First-principles data

GaEt3 adsorbed on bare Si0.5Ge0.5(100), with buckled dimers (p(2×2)), coverage 0.82 per nm², reacted: split into GaC4H10 (on Ge) and C2H5 (on Si), 1 Ga-C bond opened
functional: HSE06-D3//r2SCAN+rVV10
remark: the same calculation in r2SCAN+rVV10 missed its lab check; one random arrangement of the alloy; other products may be lower
ΔE_ads, reactive, from the gas phase (exothermic < 0): -3.10 eV

the gas-phase dissociative ionization e⁻ + WO2H(OiPr) → WO2H⁺ + OiPr + 2 e⁻
functional: r2SCAN-D4//ωB97X-D3(BJ)
remark: not checked against measurements
reaction threshold energy from thermochemistry at 0 K: 14.07 eV

amorphous In2O3, O vacancy holding one H (charge 0; as H on metal; the missing O was bonded to 3 In; nearest metals In at 1.6 Å, In at 2.1 Å, In at 2.4 Å, In at 3.1 Å and In at 3.8 Å)
functional: r2SCAN meta-GGA
remark: not checked against measurements; a learned potential made the glass; this form is never the stable one in HSE06
rms EPR linewidth ΔB_rms (whole pattern, In, Ga and H hyperfine structure): 210.9 mT
residual In, Ga and H hyperfine-induced ESR width without the dominant nucleus (SD of the full spectrum about its centre): 132.0 mT
effective fraction of the ~180-atom cell over which the spin is delocalised (participation ratio): 0.063

Cu (Fm-3m), cleavage through a sheet of Pd on Cu sites in the (111) plane, 4.52 Pd per nm² or 1 per 4 primitive cells of the plane, neutral cell, cut between atomic planes 2.06 Å apart
functional: PBEsol on rescaled r2SCAN geometries
remark: not checked against measurements
change in the work of rigid separation from the pure host value, per palladium atom: -0.08 eV
ideal cleavage strength (rigid separation, estimated at the opening where the r2SCAN stress peaks): 23.7 GPa
peak traction change Δσ_max/σ_max,0 relative to the pure crystal (estimated at the r²SCAN peak opening): 0.1 %